Simulation summary

DFT-r2SCAN gives CaNi2Al8 [Pbam] a mean Bader basin volume (Ca) of 13.7 Å³, a mean Bader basin volume (Ni) of 29.3 Å³ and a mean Bader basin volume (Al) of 13.1 Å³. DFT-r2SCAN gives Hf2ZrCu4Si4 [Immm] a mean Bader basin volume (Hf) of 13.5 Å³, a mean Bader basin volume (Zr) of 14.5 Å³, a mean Bader basin volume (Cu) of 13.0 Å³ and a mean Bader basin volume (Si) of 16.8 Å³. DFT-r2SCAN gives CaGa5 [Immm] a mean Bader basin volume (Ca) of 14.3 Å³ and a mean Bader basin volume (Ga) of 20.9 Å³. DFT-r2SCAN predicts that RaSrF4 [I41/amd] has a mean Bader basin volume (Ra) of 27.5 Å³, a mean Bader basin volume (Sr) of 17.1 Å³ and a mean Bader basin volume (F) of 16.4 Å³. r2SCAN+U predicts that Sr2CoHfO6 [P4/mmm] has a mean Bader basin volume (Sr) of 16.2 Å³, a mean Bader basin volume (Co) of 7.1 Å³, a mean Bader basin volume (Hf) of 9.4 Å³ and a mean Bader basin volume (O) of 13.0 Å³. DFT-r2SCAN predicts that La2PdCu3Ge4 [P-4m2] has a mean Bader basin volume (La) of 21.5 Å³, a mean Bader basin volume (Pd) of 19.7 Å³, a mean Bader basin volume (Cu) of 14.9 Å³ and a mean Bader basin volume (Ge) of 19.3 Å³. DFT-r2SCAN predicts that CaY8 [I4/mmm] has a mean Bader basin volume (Ca) of 18.6 Å³ and a mean Bader basin volume (Y) of 35.7 Å³. DFT-r2SCAN predicts that Ti3WB4 [Pm] has a mean Bader basin volume (Ti) of 9.1 Å³, a mean Bader basin volume (W) of 15.2 Å³ and a mean Bader basin volume (B) of 10.1 Å³. DFT-r2SCAN gives HfZrTiAl [I-4m2] a mean Bader basin volume (Hf) of 21.1 Å³, a mean Bader basin volume (Zr) of 19.3 Å³, a mean Bader basin volume (Ti) of 15.0 Å³ and a mean Bader basin volume (Al) of 22.4 Å³. DFT-r2SCAN predicts that Co2NiAl3 [P4/mmm] has a mean Bader basin volume (Co) of 18.1 Å³, a mean Bader basin volume (Ni) of 17.4 Å³ and a mean Bader basin volume (Al) of 5.3 Å³. DFT-r2SCAN predicts that NpRh2Si2 [I4/mmm] has a mean Bader basin volume (Np) of 19.8 Å³, a mean Bader basin volume (Rh) of 18.0 Å³ and a mean Bader basin volume (Si) of 13.7 Å³. DFT-r2SCAN predicts that Be2GeSiN4 [I-4] has a mean Bader basin volume (Be) of 1.5 Å³, a mean Bader basin volume (Ge) of 8.1 Å³, a mean Bader basin volume (Si) of 3.2 Å³ and a mean Bader basin volume (N) of 13.9 Å³.